First-principles data

Ni$_3$Si in Fm-3m, cubic, with the lattice vectors of Mn$_3$Si / PBEsol / electronic density of states near the Fermi level (within about 0.2 eV) 0.687 states/eV per atom / average band velocity magnitude at E$_F$ 4.414 10⁵ m/s / maximum local spin moment 0.000 μ_B
Pd$_8$Sc in I4/mmm, tetragonal / HSE06 / electronic density of states near the Fermi level (within about 0.2 eV) 0.675 states/eV per atom